Calculated properties

According to harmonic transition-state theory on RPBE//rev-vdW-DF2, the reaction NH3* → NH2* + H* on Ru(0001) precovered with 3.1 Me-amd per nm² (1.59 nm² cell, Me-amd: N,N'-dimethylacetamidinate) has a log10 of the reverse rate coefficient in s⁻¹ per surface site at 300 °C, for unit coverages of the reacting species of -0.3 and a log₁₀ of the reaction probability per gas-surface collision at 300 °C, without blocking by the layer of -15.3.